First-principles data

learned potential, on a structure that it relaxed and DFT didn't predicts that the (100) surface of PdTa4Te4 [Pbam] (slab: large) has a MLIP adsorption energy of H (MLIP-relaxed structure, no DFT relaxation) of 0.40 eV, an OOH adsorption energy from a machine learning potential (structure relaxed with that potential, not DFT) of 3.77 eV and a machine-learning force field (MLFF) ΔE_ads(H) − ΔE_ads(OOH) after MLFF relaxation with no DFT refinement of -3.37 eV.